| Formula | Symmetry | Case | Functional | Median free path (heat carriers) [nm] | Median speed (heat carriers) [km/s] | Median lifetime (heat carriers) [ps] |
|---|---|---|---|---|---|---|
| PdAl | P213 | evaluated at temperature T = 600 K | r2SCAN meta-GGA | 26 | 2.9 | 7.3 |
| hexagonal titanium diboride | - | evaluated at temperature T = 300 K | r2SCAN meta-GGA | 480 | 7.0 | 68 |
| SrAl2Sb2 | R-3m | evaluated at temperature T = 600 K | r2SCAN+rVV10 | 19 | 2.2 | 8.0 |
| Mg2VO3 | P-3m1 | evaluated at temperature T = 600 K | r2SCAN+U | 10 | 4.2 | 2.6 |
| Sr6YAl(BO3)6 | R-3 | at 300 K | r2SCAN meta-GGA | 25 | 3.1 | 7.1 |
| rhombohedral lanthanum chromium oxide | - | evaluated at temperature T = 600 K | r2SCAN+U | 1.3 | 2.6 | 0.55 |
| Gd2GeO5 | P21/c | evaluated at temperature T = 600 K | r2SCAN meta-GGA | 6.3 | 2.5 | 2.0 |
| Zn3BeSe4 | I-42m | evaluated at temperature T = 300 K | r2SCAN meta-GGA | 170 | 2.3 | 58 |
| NaLa2IrO6 | P21/c | evaluated at temperature T = 300 K | r2SCAN meta-GGA | 28 | 2.5 | 11 |
| NaBaP | P-62m | at 600 K | r2SCAN+rVV10 | 14 | 2.3 | 6.2 |
| RuO2F | Pnna | at 600 K | r2SCAN meta-GGA | 20 | 2.4 | 7.2 |
| Ba2ZnBi2 | Ibam | evaluated at temperature T = 300 K | r2SCAN+rVV10 | 20 | 1.4 | 14 |
| V6C5 | P3112 | at 300 K | r2SCAN meta-GGA | 140 | 5.0 | 34 |
| Er3Cu3Sb4 | I-43d | evaluated at temperature T = 600 K | r2SCAN meta-GGA | 16 | 2.2 | 7.7 |
| MnGeSe3 | R-3 | at 600 K | r2SCAN+rVV10 | 17 | 2.0 | 7.1 |
| BaRhF5 | P212121 | at 600 K | r2SCAN meta-GGA | 5.1 | 2.0 | 2.2 |